Calculated properties

Calculations on CsNaI2 (Pna21) with PBE yield a magnetic moment per atom of 0.00 μ_B/atom.
Calculations on Rb2SbBrCl4 (P1) with r2SCAN+rVV10 yield a magnetic moment per atom of 0.00 μ_B/atom.